Calculated properties

According to r2SCAN+rVV10, a C atom (in C8H20HfO4; bonded to 3 H and C; C-C 1.52 Å; one of 3 alike) of reacted Hf(OEt)4 (split into C6H15HfO3 (on O) and C2H5O (on Si)) on SiO2 (amorphous, 4.1 surface OH per nm²) (areal coverage of 0.34 per square nanometer) (remark: one small patch, and a learned potential made the glass; the surface is metastable, as it has a lower form; other products may be lower) has a carbon–hydrogen bond length of 1.09 Å and a z coordinate relative to the highest non-hydrogen atom of the slab without adsorbate of -0.4 Å.